α-aluminum(III) oxide in R-3c, Y replacing Al, charge +1, spin 1/2, about C1 symmetry, nucleus: Al with 5 O at 1.79 to 2.00 Å, 2.34 Å from the atom with the most spin
functional: r2SCAN on HSE06 geometries
remark: the isotropic part lacks core polarization
isotropic ²⁷Al hyperfine coupling a: -13.0 MHz
axial ²⁷Al hyperfine coupling b (A∥ = a + 2b): 0.40 MHz

beta-trisilicon tetranitride in P63/m, Ta in an interstitial position, charge 0, spin 1/2, about S6 symmetry, nucleus: Si with 4 N at 1.74 to 1.76 Å, 2.76 Å from the atom with the most spin, mean of 6 alike
functional: HSE06
remark: the isotropic part lacks core polarization
isotropic ²⁹Si hyperfine coupling a: 3.63 MHz
axial ²⁹Si hyperfine coupling b (A∥ = a + 2b): 0.51 MHz

low-density amorphous structure of InGaZnO4 at 4.75 grams per cubic centimetre, Zn atom (bonded to 4 O at 1.92 to 2.10 Å), quenched, defect-free, sample ID 3
functional: HSE06 on r2SCAN geometries
remark: such values missed their lab check; a learned potential made the glass
quadrupole coupling C_Q of ⁶⁷Zn: 22.4 MHz

amorphous indium-zinc oxide (1:5 In:Zn), H atom (of a hydroxyl; nearest O at 0.973 and 2.60 Å; its O has Zn at 2.07 Å (which has 4 O), Zn at 2.08 Å (4 O), In at 2.30 Å (5 O); H at 1.82 Å) at an O vacancy holding two H (charge +2; as one H on metal and a hydroxyl; the missing O was bonded to 3 In; nearest metals In at 2.1 Å, In at 2.2 Å, In at 2.9 Å, Zn at 3.5 Å and In at 3.6 Å)
functional: r²SCAN
remark: such values missed their lab check, which had only other elements; a learned potential made the glass
quadrupole coupling C_Q of ²H: 0.279 MHz
field-gradient asymmetry η: 0.02

Si(100)-(2×1), with one Cl on each dimer atom, etch step (*O)(*Si)(*SiCl)SiCl + HCl(g) → (*Si)(*SiCl)SiCl2···*OH (HCl adding across the Si-O back bond; O inserted in one of its back bonds), 1.18 nm² cell
functional: transition-state theory on rev-vdW-DF2//r2SCAN+rVV10
remark: r2SCAN+rVV10 missed its lab check on barriers
log10 of the rate of crossing the barrier in s⁻¹ (from the gas at 1 Torr, per free site, 25 °C): -15.5
log10 of the rate of crossing the barrier in s⁻¹ (from the gas at 1 Torr, per free site, 250 °C): -7.8
log10 of the rate of crossing the barrier in s⁻¹ (from the gas at 1 Torr, per free site, 600 °C): -3.6
log10 of the rate constant of crossing the barrier in s⁻¹ (from the adsorbed state, 25 °C): -9.1

SiHMe3 adsorbed on hydroxylated anatase TiO2(001), with 4.7 terminal OH per nm², coverage 0.78 per nm², intact
functional: r2SCAN+rVV10
remark: the real surface's reconstruction is left out
deformation energy of the surface: 0.01 eV
deformation energy of the adsorbate: 0.01 eV
interaction energy of the deformed adsorbate and surface: -0.50 eV
nonlocal dispersion term of the adsorption energy: -0.28 eV

one Ti atom on substrate-free monolayer 1H-MoS2 with one vacant Mo site, landing site, 80 atoms in the sheet supercell
functional: r2SCAN+rVV10
highest filled level relative to the vacuum (on the atom's side): -6.05 eV
lowest empty level relative to the vacuum (on the atom's side): -5.76 eV

reaction Ti(CH3CH(CH3)O)4* → Ti(CH3CH(CH3)O)3(CH3C(CH3)O)* + H* on N/Ti-terminated TiN(100)
functional: harmonic transition-state theory on optB88-vdW//rev-vdW-DF2
remark: the same calculation in rev-vdW-DF2 missed its lab check on barriers; the barrier may be too low, as DFT didn't follow the whole path
log10 of the forward rate constant in s⁻¹ (200 °C): -5.0
log10 of the forward rate constant in s⁻¹ (300 °C): -1.9
log10 of the forward rate constant in s⁻¹ (400 °C): 0.3
log10 of the backward rate constant in s⁻¹ (300 °C, per site at unit coverages): 8.9
log10 of the reaction probability per collision from the gas (300 °C): 0.0

the reaction CH3CCH* → CH3CC* + H* on Mo(321)
functional: harmonic transition-state theory on r2SCAN+rVV10//rev-vdW-DF2
remark: the same calculation in rev-vdW-DF2 missed its lab check on barriers
log10 of the forward rate constant in s⁻¹ (200 °C): 7.0
log10 of the forward rate constant in s⁻¹ (300 °C): 8.1
log10 of the forward rate constant in s⁻¹ (400 °C): 8.8
log10 of the backward rate constant in s⁻¹ (300 °C, per site at unit coverages): 3.3
log10 of the reaction probability per collision from the gas (300 °C): 0.0

substitutional indium on an tungsten site in a-WN, sample mean, one value per site
functional: PBEsol on r2SCAN geometries
remark: not checked against measurements; a learned potential made the glass; only 2 sites gave a value; sites were chosen for an easy hop of the host's atom
barrier to hop into a neighbouring W vacancy: 0.18 eV

nickel monoaluminide in Pm-3m, freestanding (110) thin film (t = 0.61 nm), 3 atomic layers thick, top surface covered by an ordered oxygen overlayer at 8.6 atoms nm⁻²
functional: PBEsol on rescaled r2SCAN geometries
density of states at the Fermi level (per atom of the conductor): 0.464 states/(eV atom)

the reaction AlH2(CH2CHCH2)* → AlH(CH2CHCH2)* + H* on Al/Ir-terminated IrAl(110)
functional: RPBE//rev-vdW-DF2
remark: the top lies below the separated reactants or products
energy of the transition state relative to the gas-phase reactant: -2.85 eV

gas-phase dissociation AlH2(OEt)⁺ → AlH2 + OEt⁺ (rearranged)
functional: ωB97M-V//ωB97X-D3(BJ)
remark: not checked against measurements
dissociation energy at 0 K: 1.65 eV

dipalladium silicide in P-62m, stoichiometric compound
functional: PBEsol + transition-state theory with r2SCAN vibrations
remark: the same calculation in r2SCAN missed its lab check on diffusion in compounds; the vibrations may not be converged with the k-points; the crystal distorts easily, so it may depend on the cell; may be far off, as the crystal is nearly unstable; a lower path may exist
log10 of the net-transport (not tracer) diffusivity of Si in cm²/s at 100 °C (along c): -18.0
log10 of the net-transport (not tracer) diffusivity of Si in cm²/s at 300 °C (along c): -14.2
log10 of the net-transport (not tracer) diffusivity of Si in cm²/s at 400 °C (along c): -13.3

the aqueous conversion of [NbO(C5H7O2)(OH)2(H2O)] (distorted octahedral, singlet, ligand bound by 2 carbonyl O) to [NbO(C5H7O2)(OH)2] (square pyramidal, singlet, ligand bound by 2 carbonyl O), balanced by liquid water; ligand, in any protonation state: acetylacetonate
functional: PBE0-D3(BJ)/SMD//B3LYP-D4 with no outer waters
remark: not checked against measurements
standard Gibbs energy change at 25 °C: 5.1 kJ/mol

SiO2/Si0.75Ge0.25(110) strained to Si, O atom (bonded to 2 Si at 1.63 to 1.67 Å with an angle of 127°; 3.2 Å from the defect's centre; 0.9 Å into the amorphous SiO2 from the interface) at a Si dangling bond (backed by two Si and one Ge) (charge 0; spin moment 1 μB; 0.9 Å into the Si0.75Ge0.25 from the interface) in a stack
functional: PBEsol ΔSCF on HSE06 geometries
remark: atoms' shifts narrowly missed their lab check; one small model of the interface; the mean of any spin-split line
core-level O 1s binding-energy shift (relative to the same atom without the defect): -0.03 eV

BPSG (Si28B6P4O75 model, Si:B:P = 14:3:2), reaction P-O + NH3 → P-NH2 + H-O of one molecule with one P-O bond, at one typical 1.58 Å bond of the attacked PO4 unit, leaving O attached to 1 B and 1 P, its other bond at 140° to this one
functional: PBE0-D3(BJ) on r2SCAN+rVV10 geometries
remark: not checked against measurements; the glass is a bond-switching model; other bonds change too
energy of the molecule beside the bond before it reacts (relative to the free gas and the empty glass): -0.79 eV

polar orthorhombic HfO2 with Ce substituting for 6.25% of the cations, film orientation (111), biaxial strain +1%, one Hf30Ce2O64 SQS, switching path: uniform, via Pbcm, oxygen through the cation planes
functional: r²SCAN
remark: not checked against measurements
switching barrier: 184.4 meV per formula unit
energy of the reversed state relative to the start, with the dopants left in place: -3.1 meV per formula unit
spontaneous polarization (half the charge switched along c): 72.2 μC/cm²

gas-phase reaction ZnCl(NHMe) → ZnCl + NHMe
functional: ωB97M-V//PBE0-D3(BJ)
remark: not checked against measurements
bond dissociation enthalpy at 298 K: 303.6 kJ/mol
Gibbs energy of reaction at 298 K and 1 bar: 259 kJ/mol
Gibbs energy of reaction at 500 K and 1 bar: 227 kJ/mol
Gibbs energy of reaction at 700 K and 1 bar: 196 kJ/mol

AlBr2 on the mixed aluminum/scandium-terminated Al3Sc (111) surface
functional: rev-vdW-DF2
remark: this method missed its lab check
formation energy (against Al(s), HBr(g) and H2(g)): -3.38 eV

gas-phase reaction RuI2 → RuI + I
functional: PBE0-D3(BJ)
remark: spin-orbit coupling is treated only roughly
Ru-I distance to the leaving ligand in the reactant: 2.556 Å
total Wiberg-Mayer bond order to the leaving ligand: 0.89
relaxed force constant of the bond that breaks: 172 N/m
Bader charge on the leaving ligand in the reactant: -0.37 e
electronic dissociation energy to unrelaxed fragments: 304 kJ/mol

aluminium nitride, Cl in an interstitial position, charge state +1, free-carrier scattering neglected, defect concentration 1 × 10²⁰ cm⁻³, directionally averaged
functional: HSE06 (partly with r2SCAN force constants) + T-matrix and Boltzmann transport
remark: the same calculation in r2SCAN missed its lab check on dopants that give free carriers; the defect's scattering is probably a little low
reduction of the lattice thermal conductivity at 300 K: 62 %
added thermal resistivity at 300 K: 4.7 m K/kW

ruthenium monosilicide in Pm-3m, fluorine trapped by the silicon vacancy, F adjacent to 8 Ru and 6 Si, including the cost of creating the vacancy, HF as F source with H2 as by-product, elemental reservoir for the removed Si
functional: PBEsol on rescaled r2SCAN geometries
remark: not checked against measurements
solution energy (without zero-point energy): 3.22 eV
solution energy (with zero-point energy from r2SCAN): 3.14 eV

gaseous FeCpCl(CO)⁺, cation of: carbonylchloro(cyclopentadienyl)iron
functional: ωB97M-V//ωB97X-D3(BJ)
ground-state spin multiplicity: 4